Nb in Im3̄m, substitutional Os on the Nb site at the 1/2⟨111⟩ edge dislocation, Burgers vector 1/2⟨111⟩, line along ⟨112⟩, glide plane (110), one defect per 8.0 Å of line; GGA-PBEsol; distance from Os to its nearest atom (at the core) 2.51 Å; Löwdin charge of Os (at the core) 0.21 e; distance of its best site from the core's centre 1.1 Å; excess Voronoi volume of its best site in the clean core -3.5 %
HfO₂ with the monoclinic P21/c structure and dual cation substitution by Ba (3.12%) and Ta (6.25%), stress-free, one quasi-random Hf29Ta2BaO64 cell; r2SCAN+rVV10; effective coordination number of Ta 6.7; mean bond length of Ta 2.046 Å; effective coordination number of Hf 6.7; mean bond length of Hf 2.127 Å; effective coordination number of Ba 6.7; mean bond length of Ba 2.470 Å